Calculated properties

When a free-standing (100) slab of tetragonal (P42/nmc) Hf0.5Zr0.5O2 with 8 cation layers (indexed on a 3.6 × 3.6 × 5.2 Å cell, Hf and Zr in alternate planes, with 1 × (O replaced by NH) on each face per 37 Å² cell) is calculated with r2SCAN+rVV10 (remark: not checked against measurements; the film left that phase as it relaxed, and what it became depends on the search), the half the slab's total excess 2D stress along the 5.18 Å lattice vector (tensile positive) is -7.41 N/m, the surface excess stress per side of the slab, at right angles to the 5.18 Å cell axis (negative if compressive) is 9.41 N/m and the magnitude of the excess stress σxy per face (x along the 5.18 Å cell edge) is 0.12 N/m.
We ran PBE0-D3(BJ) on gaseous ReCl (remark: a ground state's spin is unsure) and found that its energy of the septet relative to the quintet is -19.3 kJ/mol.
When the Cu_3 cluster on H-terminated Si0.5Ge0.5(100)-(2×1) (one H per dimer atom) (lowest form found, unreacted with the surface) is calculated with rev-vdW-DF2 (remark: the same calculation in r2SCAN+rVV10 missed its lab check; an atom lies within the surface; includes the cost of raising sunken adatoms to the surface; rests on an intact structure that is metastable against reacting with the surface; the flat form isn't level), the island binding energy per atom with respect to well-separated adatoms (> 0 if bound) is 0.50 eV and the E_(N−1) + E1 − EN (adsorbed clusters and isolated adatom) is 0.63 eV.
We ran a mean-field microkinetic model on optB88-vdW//rev-vdW-DF2 (worse than guessing on published processes) on the thermal ALD process for NbSi2 with Nb(CH3)3Cl2 as the first precursor and SiH3Cl as the second reactant on Si-terminated NbSi2(10-12) (doses: 10 Pa for 2 s then 100 Pa for 10 s, with 5 s purges) (remark: this model missed its lab check; the model has no sink for the precursor's carbon, so any that stays limits growth; some by-products' volatility is assumed; saturation is unsure, as dense layers rebuild the surface; no growth of NbSi2, with solid SiC favoured; that may be false, as this functional puts deposition too far uphill; not yet steady) and found that its net Nb loading per cycle at T = 200 °C is 0.00 atoms/nm², its net Si loading per cycle at T = 200 °C is 0.00 atoms/nm², its net Nb loading per cycle at T = 300 °C is 0.00 atoms/nm², its net Si loading per cycle at T = 300 °C is 0.00 atoms/nm², its net Nb loading per cycle at T = 400 °C is 0.00 atoms/nm² and its net Si loading per cycle at T = 400 °C is 0.00 atoms/nm².
When the reaction Ir(hfac)(CO)* → Ir(hfac)* + CO* on Ir(211) (hfac: hexafluoroacetylacetonate) is calculated with r2SCAN+rVV10//rev-vdW-DF2 (remark: the same calculation in rev-vdW-DF2 missed its lab check), the activation energy (Ea) relative to the adsorbed reactant state is 0.27 eV.
We ran transition-state theory on r2SCAN+rVV10 on RuO4 adsorbed on a full inhibitor layer of trimethoxy(phenyl)silane (bound by SiPh(OMe)3 + H* → SiC8H11O2* + CH4O; 2.1 per nm²), less one molecule per cell, on amorphous SiO2 with 4.1 OH per nm² (1.45 nm² cell) (remark: not checked against measurements; one patch of a glass that a learned potential made; the reference layer relaxed to a lower form; the slab has a lower form; with estimated vibrations) and found that its Arrhenius parameter Ea of molecular desorption at 250 °C is 0.48 eV, its log10 A (s⁻¹), molecular desorption, 250 °C is 15.4, its log10(k_des/s⁻¹) for molecular desorption at 150 °C is 9.6, its log10(k_des/s⁻¹) for molecular desorption at 250 °C is 10.8 and its log10(k_des/s⁻¹) for molecular desorption at 350 °C is 11.5.
We ran ωB97M-V/C-PCM//B3LYP-D4 on the aqueous reaction NH3 + Si(OH)(NHSiH3)3 → SiH3(NH2) + Si(OH)(NH2)(NHSiH3)2 (undissociated molecules at 1 mol/L in pure water, no explicit solvent) (remark: checked against only a few measurements) and found that its ΔG_rxn at 25 °C is 10.9 kJ mol⁻¹.
When Br-atom loss on electron ionization of gaseous MnBr3 (products: MnBr2⁺ + Br + 2 e⁻) is calculated with B2GP-PLYP-D3(BJ)//ωB97X-D3(BJ) (remark: not checked against measurements), the minimum energy thermochemically required for the reaction at 0 K is 11.27 eV.
When the reaction Ti(Cp)* + H* → Ti* + CpH* on Si-terminated C49-TiSi2(021) (axes a < c < b) is calculated with harmonic transition-state theory on rev-vdW-DF2 (remark: this method missed its lab check on barriers; only an estimate, as no saddle converged), the log10 of the forward rate constant in site⁻¹ s⁻¹ at 200 °C and unit coverages is -16.2, the log10 of the forward rate constant in site⁻¹ s⁻¹ at 300 °C and unit coverages is -11.0, the log10 of the forward rate constant in site⁻¹ s⁻¹ at 400 °C and unit coverages is -7.3 and the 300 °C reverse rate constant per site at unit coverages, log10(k/s⁻¹) is 7.8.
We ran ωB97M-V/SMD//B3LYP-D4 on the first transition state for Si-N bond cleavage in the silicon nitride cluster model Si(OH)3-NH2 by H3PO4 in water (1 further explicit water, etchant at 1 mol/L, associative path; at this point: Si-O forms) and found that its Wiberg bond index (WBI) for the Si-N bond to the departing group is 0.54, its net atomic charge of the silicon centre from intrinsic atomic orbitals is 1.92 e, its leaving-nitrogen IAO charge is -0.78 e and its WBI of the forming Si–O bond is 0.09.
When gaseous SiCl3(OCH2CF3) (name: trichloro(2,2,2-trifluoroethoxy)silane) is calculated with ωB97M-V//ωB97X-D3(BJ), the energy change on structural relaxation of the cation after vertical ionization is -0.83 eV.
When Rh(211) with adsorbed B2 is calculated with RPBE//rev-vdW-DF2 (remark: the same calculation in rev-vdW-DF2 missed its lab check), the E_f (vs. BH3(g), H2(g)) is -2.55 eV.
We ran LAK ΔSCF on r2SCAN geometries on an O atom (neighbours Ga at 1.86 Å (which has 4 O), Ga at 1.88 Å (4 O), In at 2.08 Å (5 O); 1.87 Å from the defect) at an O vacancy (charge +2; the missing O was bonded to 3 In and 1 Ga; nearest metals Ga at 2.1 Å, In at 2.4 Å, In at 2.6 Å, Ga at 3.2 Å and In at 3.3 Å) in amorphous indium-gallium oxide (2:1 In:Ga) (remark: not checked against measurements; a learned potential made the glass; without the cell's charged background, about 0.2 eV higher per unit of positive charge) and found that its O 1s core-level binding energy shift relative to the O average in the defect-free film is 0.92 eV.
We ran ωB97M-V/SMD//B3LYP-D4 on Si–N bond cleavage by H3PO4 together with H3O⁺ in the silicon nitride cluster model SiF3-N(SiH3)2 in aqueous solution (3 further explicit waters, etchant at 1 mol/L, its parts already together, associative path) (remark: this method missed its lab check) and found that its electronic energy of the product complex relative to the isolated reactants is -79.7 kJ mol⁻¹.
We ran RPBE//r2SCAN+rVV10 on the reaction NH3(g) → N(surface) + 3/2 H2(g) on initially bare Ge(100), with buckled dimers (p(2×2)), after adsorbing 6.3 N per nm² (1.28 nm² cell) (remark: r2SCAN+rVV10 missed its lab check on metals; a rebuilt layer, which a real surface needn't reach) and found that its mean reaction energy between zero coverage and this coverage is 1.33 eV.
We ran PBE0-D3(BJ) on the gas-phase reaction Pt(iPrCp)2 → Pt(iPrCp) + iPrCp (remark: not checked against measurements) and found that its BDE at 298 K is 327.4 kJ mol⁻¹ and its entropy change of the reaction at 298 K and 1 bar is 234 J/(mol K).
We ran scalar-relativistic PBE0 on an isolated Ag⁰–Te⁰ atom pair (lowest electronic state found, relative to the separate atoms) (remark: not checked against measurements) and found that its interaction potential at an internuclear distance of 0.8 Å is 682.6 eV, its interaction potential at an internuclear distance of 0.9 Å is 433.5 eV, its interaction potential at an internuclear distance of 1 Å is 278.2 eV, its interaction potential at an internuclear distance of 1.1 Å is 177.5 eV, its interaction potential at an internuclear distance of 1.2 Å is 113.0 eV and its interaction potential at an internuclear distance of 1.3 Å is 72.31 eV.
When the reaction OH(surface) + HBr(g) → Br(surface) + H2O(g) on hydroxylated m-HfO2(-111) (2.3 terminal and 2.3 bridging OH nm⁻²) after exchange of 0.8 OH nm⁻² for Br (1.31 nm² cell) is calculated with RPBE//r2SCAN+rVV10 (remark: not checked against measurements), the mean reaction energy between zero coverage and this coverage is -0.30 eV.
When Co3Si (P63/mmc) is calculated with rev-vdW-DF2, the highest phonon wavenumber, LO-TO splitting not included is 371 cm⁻¹, the ZPE is 0.044 eV/atom and the vibrational entropy S_vib(298 K), per mol f.u. is 98.3 J/(mol K).
We ran r2SCAN+rVV10 on polar orthorhombic ZrO2 (space group 29) with cation-site Sc at 6.25% and compensating O vacancies on 1.56% of the O sublattice ((111) film at -1% biaxial strain, one quasi-random Zr30Sc2O63 cell, uniform polarization reversal through the tetragonal structure) (remark: not checked against measurements) and found that its total energy change on polarization reversal with the dopant configuration frozen is 2.8 meV per formula unit, its Ps along c (ΔP/2) is 51.4 μC/cm² and its spontaneous polarization in the film thickness direction is 30.2 μC/cm².
We ran RPBE//rev-vdW-DF2 on Si3H8* → SiH3SiH2* + SiH3* on hex. MoSi2(10-11) (Si-term.) (remark: not checked against measurements; a bond is so stretched that an adsorbate may be little more than its pieces) and found that its reaction energy at infinite separation of the adsorbed species is -0.76 eV.
When oxygen vacancy (V_O) in the vicinity of the Al2O3/Si(001) interface (5.4 Å into the amorphous Al2O3 from interface 1, the upper (001) face of Si against Al2O3, at a site bonded to 4 Al) is calculated with DFT-r2SCAN (remark: one site in one model; not converged with the cell's size; a lower structure may be missing; the same calculation in HSE06 missed its lab check), the effective correlation energy U (negative for negative-U behavior), charge state +1 is -0.83 eV.
We ran PBEsol on r2SCAN geometries on substitutional manganese on the tungsten site in cubic WN (No. 221) and found that its local magnetic moment on Mn is 1.20 μ_B.
When an isolated pair of neutral Be and Ba atoms (lowest electronic state found, head-on collision, by centre-of-mass energy) is calculated with scalar-relativistic PBE0 (remark: not checked against measurements), the r_min(E = 1000 eV) is 0.3844 angstrom and the r_min(E = 3000 eV) is 0.2386 angstrom.
We ran PBE0-D3(BJ)//ωB97X-D3(BJ) on the reactant complex of the gas-phase ligand exchange RuOF4 + SiH3N(CH3)2 → RuO(N(CH3)2)F3 + SiH3F (singlet) (remark: not checked against measurements) and found that its relative enthalpy ΔH at 298 K (isolated reactants taken as zero) is -91.3 kJ mol⁻¹.
We ran DFT (LDA) on Hf-doped anatase TiO2 (1 Hf replacing Ti per 8 f.u.) ((001) film at 0% biaxial strain, space group P-42m, the ideal anatase cell's axes a ≤ b) (remark: not checked against measurements) and found that its lattice constant a is 3.767 angstrom, its lattice parameter b is 3.767 angstrom, its unit cell parameter c is 9.617 angstrom and its cell volume per formula unit is 34.12 Å^3.
We ran r2SCAN+rVV10 on free-standing 2H-WS2 monolayer with In at the S site (remark: a lower bound, as the guest's own compounds aren't counted; not checked against measurements) and found that its neutral defect formation energy under W-rich conditions, with μ_In referenced to solid In is 2.15 eV and its neutral defect formation energy under S-rich conditions, with μ_In referenced to solid In is 3.42 eV.
We ran r2SCAN+rVV10 on rescaled rev-vdW-DF2 geometries on Mg in place of one Mo atom in the top plane of the Mo(100) surface (remark: the same calculation in rev-vdW-DF2 missed its lab check on pure metals; reference state: run without spin, though it may be magnetic) and found that its E_seg (vs. equivalent site 4.6 Å deep, negative when this site is preferred) is -2.72 eV.
When gaseous ZnH(NEt2) (name: (diethylamido)hydridozinc) is calculated with ωB97M-V//ωB97X-D3(BJ) (remark: the ion is at best metastable), the contribution of zinc 4s atomic orbitals to the molecular orbital holding the excess electron in the relaxed anion is 36 %, the contribution of hydrogen 1s atomic orbitals to the molecular orbital holding the excess electron in the relaxed anion is 18 %, the contribution of nitrogen 2p atomic orbitals to the molecular orbital holding the excess electron in the relaxed anion is 5 %, the weight of the relaxed anion's excess-electron orbital outside the span of the occupied free-atom shells is 37 % and the root-mean-square radius of the excess electron's orbital at the optimized anion geometry is 2.3 angstrom.
When an isolated pair of neutral Cd and W atoms (lowest electronic state found, head-on collision, by centre-of-mass energy) is calculated with scalar-relativistic CCSD(T) (remark: not checked against measurements), the r_min(E = 300 eV) is 0.972 angstrom.
We ran r2SCAN with half a core hole on an O atom (neighbours Zn at 1.96 Å (which has 4 O), Zn at 2.05 Å (4 O), In at 2.11 Å (5 O), In at 2.31 Å (6 O)) in amorphous In-Ga-Zn oxide (In:Ga:Zn = 3:1:2) (defect-free, quenched sample 1, 1 eV broadening, energy scale calibrated to ZnO's measured peak) (remark: not checked against measurements; a learned potential made the glass) and found that its σ_peak (O K-edge absorption, 1st of 3 peaks) is 1.01 Mb, its O K-edge XAS peak cross-section (peak 2 of 3) is 0.83 Mb and its peak absorption cross section σ_peak at the oxygen K edge (3rd peak out of 3) is 0.47 Mb.
We ran LAK ΔSCF on r2SCAN geometries on an O atom (neighbours Ga at 1.88 Å (which has 3 O), Ga at 1.89 Å (4 O), In at 2.16 Å (5 O); 2.55 Å from the defect) at interstitial H (charge -1; as H on metal; nearest metals Ga at 1.6 Å, In at 2.1 Å, Zn at 2.6 Å, Zn at 3.2 Å and Zn at 3.3 Å) in a-InGaZnO4 (cooling rate 3 K/ps) (remark: not checked against measurements; a learned potential made the glass; usually not the lowest form at this charge; includes a lasting rearrangement of the glass; without the cell's charged background, about 0.2 eV higher per unit of positive charge) and found that its O 1s core-level binding energy shift relative to the O average in the defect-free film is 0.03 eV.